ωB97M-V//r²SCAN+rVV10 predicts that AlMeCl2 adsorbed on Si(100)-(2×1), with one H on each dimer atom (coverage 0.85 per nm², intact) (remark: not checked against measurements; counts from the monomer, though the vapour can be largely dimers) has an adsorption energy (negative if bound) of -0.74 eV. ωB97M-V//r²SCAN+rVV10 predicts that HCl adsorbed on α-cristobalite SiO2(101) with 2.4 OSiMe3 and 2.4 OH per nm² (coverage 0.61 per nm², intact) (remark: not checked against measurements; distant slab atoms move, so it may depend on the cell's size; one of several forms of this termination) has an adsorption energy (negative if bound) of -0.45 eV. ωB97M-V//r²SCAN+rVV10 gives atomic Cl adsorbed on fluorinated α-Al2O3(1-102), with 8.2 terminal F and 8.2 bridging F per nm² (surface coverage 0.82 /nm²) (remark: not checked against measurements; the surface is metastable, as it has a lower form; a bond of the surface opens) an adsorption energy (negative if bound) of -0.57 eV and an E_ad referenced to 0.5 Cl₂ of 0.68 eV. RPBE-D3//r²SCAN+rVV10 predicts that atomic O adsorbed on chlorinated monoclinic HfO2(-111), with 2.3 terminal Cl and 6.9 bridging Cl per nm² (surface coverage 0.76 /nm²) (remark: not checked against measurements; a bond of the surface opens) has an adsorption energy (negative if bound) of -4.50 eV and an E_ad referenced to 0.5 O₂ of -1.61 eV. RPBE//rev-vdW-DF2 predicts that SiF₄/Mo(111) (remark: the same calculation in rev-vdW-DF2 missed its lab check) has an adsorption energy E_ads (negative = bound) of 0.11 eV and a ΔE_f (vs. HF(g), SiH₄(g), H₂(g)) of -4.52 eV. RPA@PBEsol//r²SCAN+rVV10 gives pyridine adsorbed on Ru(0001), with a quarter layer of O in hcp hollows (2×2) (undissociated, 0.99 molecules/nm²) (remark: not checked against measurements) an adsorption energy (negative if bound) of -1.35 eV.